Computed values

We ran r²SCAN ΔSCF on a Ga atom (neighbours O at 1.84, 1.88 and 1.88 Å; H at 1.63 Å; nearest metal In at 3.01 Å; 1.62 Å from the defect) at an O vacancy holding two H (charge +2; as one H on metal and a hydroxyl; the missing O was bonded to 1 In, 1 Ga and 1 Zn; nearest metals Ga at 1.6 Å, Zn at 2.0 Å, Zn at 3.0 Å, In at 3.0 Å and In at 3.6 Å) in reduced-density amorphous InGaZnO4 (ρ = 5.24 g cm⁻³) (remark: not checked against measurements; a learned potential made the glass; without the cell's charged background, about 0.2 eV higher per unit of positive charge) and found that its XPS chemical shift ΔEb of the Ga 2p level relative to its mean in the defect-free film is 0.34 eV.